Calculated properties

compound, symmetry, functional, "bulk resistivity × MFP, basal plane [10⁻¹⁶ Ω m²]", out-of-plane (c-axis) ρλ product [10⁻¹⁶ Ω m²], VRH Poisson's ratio, longitudinal sound speed in the polycrystalline material [km s⁻¹], transverse elastic wave velocity in the polycrystal [km s⁻¹], Debye temperature Θ_D from the average sound velocity [K]
Ti3InAl2, P4/mmm, GGA-PBEsol, 8.150, 29.97, 0.250, 6.354, 3.669, 474.9